Simulation summary

tetragonal Ag₂NiGd₃ (space group #123); HSE06; computed bandgap energy 0.0 eV
monoclinic CaTlNaS₂ (space group #12); BEEF-vdW; ΔHf -1.3 eV per atom
kesterite Cu2ZnGeS4 (space group I-4), +1.5% biaxial strain in the (110) plane; r2SCAN (remark: without LO-TO splitting); highest Γ-point phonon frequency 359 cm^-1
tetragonal ordered Hf₀.₅Ti₀.₅Rh₃ (space group #123); BLYP; atomic volume 16 Å^3/atom
orthorhombic AuLaSe₂ (space group #58); LDA; computed bandgap energy 1.5 eV
rhombohedral AuK₃C₄N₄ (space group #161); PET-OMat-S (machine-learned potential); atomic volume 21 Å^3/atom
Sr2Ag2AsPO8 (space group Amm2); WC; atomic volume 14 Å^3/atom
rhombohedral HfZnO₃ (space group #148); PBEsol; lowest optical-branch frequency at the BZ center (negative for an imaginary mode) 107.1 cm^-1; average high-frequency dielectric constant 4.774; mean long-wavelength refractive index 2.185; birefringence (ne − no) -0.132